Calculated properties

At the r2SCAN+rVV10//rev-vdW-DF2 level, HCl* → Cl* + H* on Cl-precovered Ru(0001) (7.9 Cl atoms/nm²) (1.02 nm² cell) (remark: not checked against measurements) shows a reaction energy for separately adsorbed reactants and products of -0.27 eV.
According to optB88-vdW//rev-vdW-DF2, the decomposition of surface-bound CCHCHC(O)CHC to surface-bound CCHC(O)CHCC and hydrogen adatom on Mo(110) (remark: not checked against measurements) has a reaction energy for separately adsorbed reactants and products of -0.01 eV.